DFT results

Compound & Space group & Case & Theory & Remark & Result \\
\hline
3C-silicon carbide & F-43m & Al_Si defect & HSE06 hybrid DFT & Al_Si(0) may not be converged & net spin moment (charge 0) 1 μB \\
B2 CoGa & - & dilute Sr impurity & r2SCAN meta-GGA & it replaces Ga & heat of solution at saturation 5.05 eV; change of volume 16.0 Å³ per solute atom \\
monoclinic Cu2 Se3 Ti1 & C2/m & Nb_Ti defect, at the chemical potential limit most favorable to the defect & r²SCAN with HSE06 band edges & further charges may be stable & formation energy with Fermi level in mid gap 0.80 eV \\
rhombohedral iridium trifluoride & R-3c & vanadium atom occupying an Ir lattice site & r²SCAN with HSE06 band edges & further charges may be stable & zero phonon line (hole capture at charge -1) 2.47 eV; relaxation energy (hole capture at charge -1) 0.14 eV; emission peak if radiative (hole capture at charge -1) 2.33 eV; emission width at 300 K (hole capture at charge -1) 0.20 eV \\
trigonal F6 Ni1 Pd1 Zn1(10-10) surface & P-31c & top layer a half layer of Pd2F4, then ZnNiF4 & r²SCAN+U & - & filled surface states above valence top 0.48 eV; tensile surface stress averaged over directions -0.6 N/m \\
diamond (carbon) & - & V_C-P_C complex & HSE06 hybrid DFT & - & transition level above valence band (+1/0) 0.22 eV; transition level below conduction band (+1/0) 5.08 eV; transition level above valence band (0/-1) 0.97 eV; transition level below conduction band (0/-1) 4.34 eV \\
alpha-Zr2N2S(0001) surface & - & top layer a half layer of S, then Zr, from the bulk band edges & r2SCAN meta-GGA & - & electron affinity 5.44 eV \\
ZnSe & - & Pt migration by the interstitial mechanism, zinc-blende, charge 0 & HSE06 hybrid DFT & this method missed its lab check & migration barrier (in all three dimensions) 0.63 eV \\
Al2SiTe & I-42d & Mg on Al's site & DD-RSH-CAM & further charges may be stable & transition level above valence band (0/-1) 0.58 eV; transition level below conduction band (0/-1) 1.07 eV \\
rhombohedral Cu3 Mg2 Ni1(10-11) surface & R-3m & top layer a half layer of Cu, then Mg & r2SCAN meta-GGA & - & tensile surface stress averaged over directions 1.5 N/m \\
monoclinic Ba3 I2 S4 & C2/c & Te_I defect & r²SCAN+rVV10 with HSE06 band edges & - & emission width at 300 K (electron capture at charge 0) 0.49 eV \\
orthorhombic B4 Pt1 Rh4 Sr2(0 0 1) surface & Fmmm & top layer a half layer of Rh, then Sr & r2SCAN meta-GGA & - & tensile surface stress averaged over directions 2.2 N/m \\
silicon & - & Se_Si-Sb_Si complex & HSE06 hybrid DFT & - & binding energy (positive if they attract) (Fermi level at the valence band's top) -0.79 eV; binding energy (positive if they attract) (Fermi level at mid-gap) 0.30 eV; binding energy (positive if they attract) (Fermi level at the conduction band's bottom) 0.75 eV; binding energy (positive if they attract) (between neutral defects) 0.75 eV \\
ZrGe0.75Si0.25 & Pnma & random alloy & r2SCAN meta-GGA & - & formation energy -0.90 eV per atom \\
orthorhombic C5 Y4 & Pbam & - & r2SCAN meta-GGA & - & nearest neighbours (C–C) 1.32 Å; nearest neighbours (Y–C) 2.41 Å \\
hexagonal In2 La1 Pd4 Sr1(10-10) surface & P-6m2 & top layer SrPd2, then LaPd2 and, on the other side, top layer 2 In, then LaPd2 & r2SCAN meta-GGA & - & mean surface energy 1.08 J/m²; mean tensile surface stress averaged over directions 0.9 N/m \\
tetragonal Cu1 Pd1 Sc2(0 0 1) surface & P4/mmm & top layer a half layer of Pd, then Sc & r2SCAN meta-GGA & - & outer atoms move out from slab middle (Pd) -0.33 Å \\
gallium nitride & - & Zn_Ga-Li_Ga complex & HSE06 hybrid DFT & the host may rearrange around Li_Ga–Zn_Ga(+1); a lower state of Li_Ga–Zn_Ga(+1) may be missing & binding energy (positive if they attract) (Li_Ga(+1) + Zn_Ga(0) → Li_Ga–Zn_Ga(+1)) 1.49 eV \\
monoclinic Br1 Ga1 Po1 & P21/c & V_Ga defect, at the chemical potential limit most favorable to the defect & r²SCAN+rVV10 with HSE06 band edges & - & formation energy with Fermi level at valence band top (charge -3) 6.38 eV \\
rhombohedral ordered Hf0.5Zr0.5N(10-14) surface & R-3m & top layer HfZrN2, then HfZrN2 & r2SCAN meta-GGA & - & work function 2.10 eV \\
tetragonal Ir3 Si1(0 0 1) surface & I4/mcm & top layer 2 Ir, then IrSi & r2SCAN meta-GGA & - & work function 5.24 eV \\
monoclinic Mg6 S1 Se5 & C2/m & V_S defect & HSE06 hybrid DFT & further charges may be stable & transition level above valence band (+2/+1) 2.06 eV; transition level below conduction band (+2/+1) 0.72 eV; transition level above valence band (+1/0) 2.17 eV; transition level below conduction band (+1/0) 0.60 eV \\
monoclinic Ru1 Sn1 Te1(1 0 0) surface & P21/c & top layer Sn, then Ru & r2SCAN meta-GGA & - & surface energy 1.00 J/m² \\
monoclinic Be2 Mg1 Te3 & Cc & V_Te defect, Wyck. 4a, frac. coords. 0.36 0.23 0.63, most defect-favoring growth limit & r²SCAN+rVV10 with HSE06 band edges & further charges may be stable & formation energy with Fermi level at valence band top (charge +2) 0.74 eV; formation energy with Fermi level at valence band top (charge +1) 1.96 eV; formation energy with Fermi level at valence band top (charge 0) 3.31 eV; formation energy with Fermi level at valence band top (charge -1) 5.69 eV; formation energy with Fermi level at valence band top (charge -2) 8.13 eV; formation energy with Fermi level at valence band top (charge -3) 11.29 eV \\
orthorhombic Mn1 Pd3 Pt2(0 1 0) surface & Cmmm & top layer PdPt, then MnPd & r2SCAN meta-GGA & - & work function 5.23 eV \\
monoclinic HfO2 & P21/c & N on O's site next to interstitial F & HSE06 hybrid DFT & N_O–F_i(+2) can rearrange into a lower defect; the host may rearrange around N_O–F_i(+2); N_O–F_i(0) can rearrange into a lower defect; N_O–F_i can rearrange into a lower defect & transition level above valence band (+2/0) 1.85 eV; transition level below conduction band (+2/0) 3.84 eV \\
triclinic C3H8Cl5N2NaO2Os(0 0 1) surface & P-1 & top layer H, then C, H, a half layer of C, a half layer of H, a half layer of C, N, N and H & r²SCAN+rVV10 & - & surface energy 0.25 J/m² \\
M-LiTa3O8(1 1 0) surface & - & top layer O, then O & r2SCAN meta-GGA & - & calculated gap at face 3.55 eV \\
Cu2CdSnTeSe3 & Cm & Mg on Cu's site & HSE06 hybrid DFT & - & transition level above valence band (+1/0) 0.60 eV; transition level below conduction band (+1/0) 0.00 eV \\
HoBi2O4Br & P4/mmm & (001) surface, ending in half a plane of Br over Bi, from the bulk band edges & HSE06 hybrid DFT & 4f levels left out & ionization potential 7.37 eV \\
orthorhombic Ca1 O4 Sn2(0 1 1) surface & Imma & top layer a half layer of Ca, then Sn, from the bulk band edges & r2SCAN meta-GGA & - & ionization potential 3.35 eV \\
CaBe2Ge2-type HoIr2Si2(1 0 1) surface & - & top layer a half layer of Ho, then IrSi & r2SCAN meta-GGA & - & surface energy 1.92 J/m² \\